Computed values

rhombohedral Th3N4 (space group R-3m) / r2SCAN with independent particles and HSE06's gap, where absorption reaches 1 per μm (remark: by direct transitions alone, 0.74 eV above the indirect gap) / optical absorption edge taken at α = 1 μm⁻¹ 3.13 eV
V3MoO6 (space group R3), gap: HSE06, wavelength: 589, thickness: 50 / r2SCAN+U with independent particles and HSE06's gap, where absorption reaches 1 per μm (remark: by direct transitions alone, 0.21 eV above the indirect gap) / optical absorption edge taken at α = 1 μm⁻¹ 2.14 eV
rhombohedral CaVO2 (space group R-3m) / r2SCAN+U with independent particles and r2SCAN+U's gap, where absorption reaches 1 per μm (remark: by direct transitions alone, 0.10 eV above the indirect gap) / optical absorption edge taken at α = 1 μm⁻¹ 2.65 eV
triclinic ordered GeTe0.25S0.75 (space group P-1), gap: HSE06, wavelength: 589, thickness: 500 / r2SCAN+rVV10 with independent particles and HSE06's gap, where absorption reaches 1 per μm (remark: by direct transitions alone, 0.13 eV above the indirect gap) / optical absorption edge taken at α = 1 μm⁻¹ 1.49 eV
monoclinic CuNpTe2 (space group P2_1/c) / r2SCAN with independent particles and HSE06's gap, where absorption reaches 1 per μm / optical absorption edge taken at α = 1 μm⁻¹ 1.02 eV
orthorhombic Rb2LiNbSe4 (space group Fddd) / r2SCAN+rVV10 with independent particles and HSE06's gap, where absorption reaches 1 per μm / optical absorption edge taken at α = 1 μm⁻¹ 2.81 eV
tetragonal MgHg2CdTe4 (space group I-42m) / r2SCAN+rVV10 with independent particles and G0W0's gap, where absorption reaches 1 per μm / optical absorption edge taken at α = 1 μm⁻¹ 1.32 eV
Cu3TaTe4 (space group P-43m), gap: own, wavelength: 589, thickness: 500 / r2SCAN with independent particles and HSEsol's gap, where absorption reaches 1 per μm (remark: by direct transitions alone, 0.59 eV above the indirect gap) / optical absorption edge taken at α = 1 μm⁻¹ 2.34 eV